InGaAl2N4 [I-42m], Si substituting for Al, 1 in 8 by AM05 (remark: doubtful: it includes the strain energy of another functional's geometry) => ΔE_sub 1.55 eV
Pd6NiSn [P4/mmm] by r2SCAN meta-GGA => calculated band gap 0.00 eV
orthorhombic GaSF [Pnnm, orthorhombic], freestanding sheet, 1 layer thick by rVV10 => hole eff. mass (directional harmonic avg.) 0.726 m0
Pb4SnS3Se2 [Cm], (010) surface, 8.4 Å film by r2SCAN meta-GGA => electron affinity (EA) 3.23 eV
monoclinic Sc4AuSe3(0 1 0) [P2/c, monoclinic], d_slab = 7.7 Å by DFT (PBEsol) => work function φ 3.55 eV
Lu2Ge2O7 [C2/m], neutral O vacancy (site 2 of 3), 33-atom cell, from the pure elements by HSE06 hybrid DFT (remark: doubtful: it includes the strain energy of another functional's geometry) => defect formation enthalpy ΔHf 4.36 eV
orthorhombic La2Cu2Al5Ga [Amm2, orthorhombic] by MACE-MPA-0 (machine-learned potential) => V/N 19.7 Å3/atom
tetragonal CoPt6Sn [P4/mmm, tetragonal], neutral V_Pt (next to 2 Co, 8 Pt and 2 Sn), simulation box of 32 atoms by r2SCAN+rVV10 (remark: doubtful) => net μ_spin per cell 0.231 μB